Simulation summary

When vacancy-assisted Sn migration in Ir1 O2 (#136) (replacing iridium, with an iridium-site vacancy as its partner) is calculated with r2SCAN (remark: a structure wasn't relaxed in its final electronic state), the Bader charge of Sn in the lowest-energy configuration is 2.61 e, the local magnetic moment on Sn in the most stable configuration is 0 μB, the relaxation volume Ω<sub>rel</sub> of the lowest-energy state is 0.6 Å^3 and the closest Sn-O contact in the lowest-energy structure is 2.01 angstrom.

We ran r²SCAN+rVV10 on the removal of one surface atom as H2O(g) on hydroxylated monoclinic ZrO2(001), with 7.5 bridging OH per nm², after adsorbing 7.5 HF per nm² (1.07 nm² cell) (remark: not checked against measurements; a rebuilt layer, which a real surface needn't reach; an upper bound) and found that its energy of removal at the most favourable site found, using surface ligands where any are needed is 1.10 eV.

We ran HSE06 (partly with r²SCAN force constants) + T-matrix and Boltzmann transport on a Fe<sub>i</sub> center in O1 Zn1 (charge state +2, 4 unpaired electrons, free-carrier scattering neglected, defect concentration 1 × 10²⁰ cm⁻³) (remark: the same calculation in r2SCAN missed its lab check on dopants that give free carriers; the defect's scattering is probably a little low; leaves out scattering by the defect's spin or reorientation; the longest shear waves are probably too slow) and found that its average phonon-defect scattering rate at 0.5 THz due to force-constant changes only is 0.063 ns⁻¹ and its average phonon-defect scattering rate at 1 THz due to force-constant changes only is 1.3 ns⁻¹.

When a vanadium-for-Si substitution in 3C-SiC (3C polytype, charge -1, spin 1, about Td symmetry, nucleus: C with 4 Si at 1.87 to 1.89 Å, 4.78 Å from the atom with the most spin, mean of 12 alike) is calculated with PBEsol on HSE06 geometries (remark: not a gapped ground state in this method), the ¹³C isotropic hyperfine parameter a<sub>iso</sub> is 3.82 MHz, the ¹³C anisotropic hyperfine parameter b (A∥ = a + 2b) is 0.06 MHz and the ∫(ρ↑ − ρ↓) dV over the atom's Voronoi cell is 0.002 electrons.

We ran HSE06 ΔSCF on r²SCAN+rVV10 geometries on a surface O atom (bonded to 3 Hf, and to Mo of the adsorbate; 1.1 Å below the adsorbate-free surface's top heavy atom) beside the adsorbed product of the step O-MoCl4* + H2O → O-MoCl3(OH)* + HCl (earlier: MoCl5 binds at O-H and loses Cl as HCl) on OH-terminated m-HfO<sub>2</sub>(-111) (terminal OH: 2.3 nm⁻², bridging OH: 2.3 nm⁻²) (adsorbate coverage of 0.76 per nm²) (remark: its lab check passed, but had no case like this; the product may have lower forms) and found that its E<sub>B</sub>(O 1s) (adsorbate-free surface E<sub>vac</sub> = 0, calibrated to one experimental line) is 535.83 eV and its ΔBE(O 1s) vs. the substrate peak is 0.63 eV.

When Zn_Al point defect close to the interface of amorphous Al<sub>2</sub>O<sub>3</sub> on amorphous InGaZn<sub>4</sub>O<sub>7</sub> (1.9 Å into the amorphous Al2O3 from interface 2, at a site bonded to 5 O, Fermi level at the VBM of amorphous InGaZn4O7, against hcp Zn and fcc Al) is calculated with HSE06 (remark: one site in one model; a hybrid's energy for a metal is a doubtful reference; not checked against measurements), the formation energy for a defect charge of +1 is 4.96 eV.

We ran optB86b-vdW on r²SCAN geometries on vacancy-assisted Sb migration in Mo (#229) (replacing molybdenum, with a molybdenum-site vacancy as its partner) (remark: not checked against measurements) and found that its migration barrier in all three dimensions is 1.68 eV, its maximum saddle-point energy of the dopant-moving jumps, with the lowest dopant–vacancy pair as zero is 0.53 eV and its solute–vacancy binding energy (positive = attractive) is 0.63 eV.

We ran r²SCAN+rVV10 on the band of the bend of OH bonded to Al and Si (the higher in wavenumber of 2 such; one mode per cell) at the reacting site after the step O-SiMe3* + AlMe3 → O-AlMe2* + SiMe4 (earlier: SiMe3(NMe2) binds at O-H and loses NMe2 as HNMe2) on α-cristobalite SiO<sub>2</sub>(101) slab bearing 4.9 single silanols (≡Si-OH) per square nanometer of surface (cell covering 1.6 square nanometres) (remark: not checked against measurements; the product may have lower forms) and found that its infrared band strength per cell for out-of-plane polarisation is 120 km/mol.

We ran PW6B95-D3(BJ)//ωB97X-D3(BJ) on the gas-phase ligand exchange Pt(MeCp)(CH3)3 + TiCl4 → Pt(MeCp)(CH3)2Cl + Ti(CH3)Cl3 (remark: not checked against measurements) and found that its Δ<sub>r</sub>H(298 K) is 79.0 kJ/mol.

When gaseous IrMe(CO)2 (name: dicarbonyl(methyl)iridium) is calculated with G0W0@ωB97X-D3(BJ)//ωB97X-D3(BJ) (remark: not checked against measurements), the BE of occupied level 7 (levels counted from the highest, degeneracies grouped) is 15.9 eV, the BE of occupied level 8 (levels counted from the highest, degeneracies grouped) is 16.2 eV, the BE of occupied level 9 (levels counted from the highest, degeneracies grouped) is 16.6 eV, the BE of occupied level 10 (levels counted from the highest, degeneracies grouped) is 19.2 eV, the BE of occupied level 11 (levels counted from the highest, degeneracies grouped) is 19.5 eV and the BE of occupied level 12 (levels counted from the highest, degeneracies grouped) is 21.7 eV.

When OH adsorbed on bare Au(111) (coverage 0.86 per nm², intact) is calculated with rev-vdW-DF2 (remark: the same calculation in r2SCAN+rVV10 missed its lab check; the real surface's reconstruction is left out), the adsorption energy, defined as E(adsorbate/surface) − E(surface) − E(free adsorbate) is -2.16 eV.

When As1 In1 (#216) (constant hydrostatic P = 4 GPa, tension ∥ [111], other σ<sub>ij</sub> relaxed, σ and ε referenced to the state under P alone) is calculated with r2SCAN, the true stress at 1% tensile strain is 1.03 GPa, the true stress at 2.5% tensile strain is 2.56 GPa, the true stress at 5% tensile strain is 5.12 GPa, the true stress at 7.5% tensile strain is 7.59 GPa, the true stress at 10% tensile strain is 9.90 GPa and the true stress at 12.5% tensile strain is 11.9 GPa.

We ran r²SCAN+rVV10 on Sn4 cluster on Pt(111) (energetically preferred 3D or upright adsorption geometry) (remark: the program warned about an electronic state) and found that its shortest Sn-Sn bond length in the cluster is 2.91 angstrom, its minimum distance to surface Pt atoms is 2.53 angstrom, its Q<sub>Bader</sub> of the cluster is 2.12 e, its sum of the Hirshfeld spin moments of the cluster atoms is 0.0 μB and its adhesion energy relative to the free cluster frozen in its supported geometry (positive = bound) is 10.72 eV.

We ran HSE06 on V<sub>P</sub>–H<sub>i</sub> in Ga1 P1 (charge -1, spin 1/2, about Cs symmetry, nucleus: P with 4 Ga at 2.35 to 2.39 Å, 2.39 Å from the atom with the most spin, mean of 2 alike) and found that its ∫(ρ↑ − ρ↓) dV over the atom's Voronoi cell is 0.052 electrons, its s-projected spin magnetization within the atom's PAW sphere is 0.005 electrons, its integrated p spin density inside the atomic PAW sphere is 0.020 electrons and its N<sub>d</sub>↑ − N<sub>d</sub>↓ in the atom's PAW sphere is 0.003 electrons.

We ran r2SCAN on an In atom (bonded to 5 O; 3.02 Å from the defect) at interstitial H (charge -1; as H on metal; nearest metals Zn at 1.7 Å, In at 2.1 Å, In at 3.0 Å, Zn at 3.3 Å and In at 3.9 Å) in amorphous indium zinc oxide with an atomic In:Zn ratio of 2:1 (remark: such values missed their lab check, which had only other elements; a learned potential made the glass; usually not the lowest form at this charge) and found that its ¹¹⁵In quadrupolar coupling constant C_Q is 272 MHz and its EFG asymmetry parameter η is 0.73.

When a Ce<sub>Al</sub> center in ordered In<sub>0.125</sub>Al<sub>0.875</sub>N (#8) (alloy with ordered site occupancy, 2a crystallographic site with 4 adjacent nitrogen atoms, 1.91 Å away on average) is calculated with r²SCAN with HSE06 band edges (remark: not checked against measurements), the ZPL energy for hole capture by the 0 charge state is 2.60 eV, the E<sub>rel</sub> (h⁺ capture at q = 0) is 0.61 eV, the ⟨ħω⟩ (h⁺ capture, initial q = 0) is 78 meV, the Huang–Rhys factor (lower bound) for hole capture in the 0 charge state is 7.8, the classical activation energy for non-radiative capture of a hole by the defect with charge 0 is 1.64 eV and the emission FWHM at room temperature for hole capture in charge state 0 is 0.54 eV.